Simulation summary

## SrCaCd2O4 [I4/mmm], on the lattice of SrCaCu2O4
DFT (r2SCAN) results
mean NN distance: 2.095 Å
average distance from the Cd site to its 4 nearest neighbors: 1.942 Å

## Nb₂Pb₄O₉ [P6₃/m], in the unit cell of Ba₄Nb₂O₉
hybrid DFT (HSE06) results
mean NN distance: 2.137 Å
avg. 1NN shell distance (Pb site): 2.806 Å

## Pt₂PdSi₄ [R-3m], in the unit cell of PdNi₂Si₄
DFT (r2SCAN) results
mean NN distance: 2.350 Å
average distance from the Pt site to its 8 nearest neighbors: 2.387 Å

## Ga₄Al₂As₃Bi₃ [P3m1], [11-20]–[0001] shear strain: +3.6%
DFT (r2SCAN) results
mean NN distance: 2.540 Å
minimum first-shell distance around Bi: 2.655 Å
largest Bi–ligand distance in the first coordination shell: 2.747 Å

## Pt₂PdSbTe [P2₁/m], in the unit cell of PdPt₂AsTe
DFT (r2SCAN) results
mean NN distance: 2.571 Å
average distance from the Sb site to its 7 nearest neighbors: 2.744 Å

## parkerite-type Bi₂Pd₃Se₂, ε = +1.5% along [001], all other strain components zero
DFT (r2SCAN) results
mean NN distance: 2.581 Å
minimum first-shell distance around Bi: 2.809 Å
largest Bi–ligand distance in the first coordination shell: 3.064 Å

## Sc2FeCo3 [R-3m], +1.6% biaxial strain in the (0001) plane, other dimensions held
DFT-PBEsol results
mean NN distance: 2.504 Å
minimum first-shell distance around Fe: 2.379 Å
largest Fe–ligand distance in the first coordination shell: 2.379 Å

## NiO [I4/mmm], spins 120° spiral
rev-vdW-DF2 results
mean NN distance: 2.075 Å